DFT results

With r²SCAN+rVV10, we obtain for Cs2Co6Ni9In13Sb4 in R-3m, #166 (remark: the magnetic order is undecided) a net spin moment of 0.20 μ_B/atom.
Calculations on Cs2CuGaBi2 in P42/m, #84 with r2SCAN yield a shear modulus of 5 GPa and a tensile modulus of 15 GPa.
Calculations on Na8Ag3Cd in P422, #89 with r²SCAN+rVV10 yield a bulk modulus K of 19 GPa.
With r2SCAN, we obtain for the (100) surface of TlAgMgHgS4 in I-4 a surface formation energy of 0.52 J/m^2.
With PBEsol, we obtain for a La3Y2Al3O12(100) slab in Ia-3d, #230 (remark: may be polar) a surface formation energy of 1.47 J/m^2.
Calculations on Mg5O4Te in P-421m, #113 with G0W0@r²SCAN yield a calculated E_g,dir − E_g (G0W0, no excitonic effects) of 0.03 eV.
With r2SCAN, we obtain for Tm6MgSb2 in P-62m a volume per atom of 27.4 Å3/atom.
With r2SCAN, we obtain for Gd12Al16Si3O48 in R3, #146 a calculated energy band gap of 4.08 eV.